Calculated properties

compound; symmetry; functional; average volume per atom [Å3/atom]
LuPtSi; I41md; r2SCAN meta-GGA; 19